{"compound": "LiAgGa2Te4", "space_group": "I-4", "method": "r²SCAN+rVV10", "total magnetic moment per atom [μ_B/atom]": 0.00}
{"compound": "Cr2TiO8", "space_group": "C2/m", "method": "r²SCAN+rVV10", "total magnetic moment per atom [μ_B/atom]": 0.00}
{"compound": "WHg7As16", "space_group": "P1", "method": "DFT (r2SCAN)", "remark": "the magnetic order is undecided", "total magnetic moment per atom [μ_B/atom]": 0.05}
{"compound": "Mg4CdS5", "space_group": "P3m1", "method": "r²SCAN+rVV10", "total magnetic moment per atom [μ_B/atom]": 0.00}